tetragonal Ba2Au3Sn4As [P-4m2], neutral barium vacancy (VBa), 30-atom cell | r2SCAN+SOC | density of states within about 0.4 eV of the Fermi level: 0.420 states/eV per atom